Calculated properties

When N,N'-diisopropyl-N'',N''-dimethylguanidine adsorbed on α-cristobalite SiO2(101) with 4.9 single silanols per nm² (coverage 0.61 per nm², intact) is calculated with r2SCAN+rVV10 (remark: at best metastable, as a reacted form is lower in r2SCAN+rVV10), the Q_Bader(adsorbate), net is 0.14 e and the ΔE_vac on adsorption is -0.67 eV.